{"compound": "beta-N4Si3", "system": "magnesium–boron complex (Mg_Si–B_Si), charge 0, spin 1/2, about C1 symmetry, nucleus: N with 1 N at 1.44 Å and 3 Si at 1.88 to 2.03 Å, 1.44 Å from the atom with the most spin", "method": "PBEsol on HSE06 geometries", "a_iso(¹⁴N) [MHz]": -2.43, "¹⁴N anisotropic hyperfine constant b (A∥ = a + 2b) [MHz]": 3.15, "quadrupolar coupling constant C_Q for nitrogen-14 [MHz]": 3.55, "net spin within the atom's Voronoi cell [electrons]": 0.056}
{"compound": "h-BN", "system": "hydrogen–magnesium complex (H_i–Mg_B), at the measured lattice, charge +1, spin 1/2, about C1 symmetry, nucleus: N with 2 B at 1.44 Å and 1 Mg at 2.00 Å, with the most spin", "method": "DD-PBE0 on HSE06 geometries", "a_iso(¹⁴N) [MHz]": 34.4, "¹⁴N anisotropic hyperfine constant b (A∥ = a + 2b) [MHz]": 30.4, "quadrupolar coupling constant C_Q for nitrogen-14 [MHz]": 3.62, "net spin within the atom's Voronoi cell [electrons]": 0.585}
{"compound": "wurtzite AlN", "space_group": "P63mc", "system": "Pt on Al's site, charge -2, spin 1/2, about C1 symmetry, nucleus: N with 3 Al at 1.81 to 1.85 Å and 1 Pt at 2.17 Å, 2.17 Å from the atom with the most spin", "method": "r²SCAN on HSE06 geometries", "remark": "in a test radical the isotropic part was over 25% off the all-electron value", "a_iso(¹⁴N) [MHz]": 15.9, "¹⁴N anisotropic hyperfine constant b (A∥ = a + 2b) [MHz]": 5.70}
{"compound": "alpha-GaN", "system": "boron–aluminum complex (B_Ga–Al_Ga), charge +1, spin 1/2, about Cs symmetry, nucleus: N with 1 Al at 1.89 Å and 2 Ga at 1.94 Å, with the most spin", "method": "HSE06", "a_iso(¹⁴N) [MHz]": 28.8, "¹⁴N anisotropic hyperfine constant b (A∥ = a + 2b) [MHz]": 37.3, "quadrupolar coupling constant C_Q for nitrogen-14 [MHz]": 4.89, "asymmetry of the EFG tensor": 0.24, "net spin within the atom's Voronoi cell [electrons]": 0.815, "site-projected net spin of s character (PAW sphere) [electrons]": 0.021}